MgSb2C2 (#164) by revTPSS (remark: doubtful: it includes the strain energy of another functional's geometry) => formation energy from the elements 0.49 eV/atom
AlScCs2Te4 (#5) by DD-r2SCANH => theoretical band gap 3.59 eV
AgK2OBr (#123) by GAM => B0 26 GPa
ZrHf3CN3 (#221) by GGA-PBEsol (remark: without LO-TO splitting) => ω_max(Γ) 573 1/cm
Au3Ca2Si (#166) by SG4 => density of electronic states g(E) within roughly 0.2 eV on either side of the Fermi level 0.372 states/eV per atom
RuTaN2 (#150) by r²SCAN => mass density 11.64 g/cc, average nearest-neighbor distance 2.032 angstrom, length of lattice vector a 5.200 angstrom, c-axis lattice parameter 5.666 angstrom, d_avg (Ru site to first-shell neighbours) 2.120 angstrom
Co4SiGe (P4/mmm) by PET-OMat-S (machine-learned potential) => cell volume per atom 12.8 Å³ per atom
YGaAl3N5 (Imm2) by PET-OMat-S (machine-learned potential) => formation energy from the elements -1.16 eV/atom
KLiCdTe2 (P3m1) by GGA-PBEsol (remark: doubtful) => static k value 9.8
InSc7 (#225) by GGA-PBEsol (remark: without LO-TO splitting) => ω_max(Γ) 228 1/cm
bcc K by HISS => density of electronic states g(E) within roughly 0.2 eV on either side of the Fermi level 0.668 states/eV per atom, Fermi-surface average of vF 9.440 10⁵ m/s
Ca2PF (#59), (001) biaxial strain, ε = +2% by PBEsol+D3 (remark: without LO-TO splitting) => ω_max(Γ) 355 1/cm
AlB2N3 (#119), P = 6 GPa by r²SCAN (remark: without LO-TO splitting) => ω_max(Γ) 1147 1/cm
Mo5W3 (Cmmm) by GGA-PBEsol => cell volume per atom 15.5 Å³ per atom
Sr2AgLi2NaS4 (#8) by LDA => harmonic average of the effective mass of holes over crystal directions 0.637 m_0
Pt5Ge (#12) by r²SCAN => ΘD (elastic) 192.6 K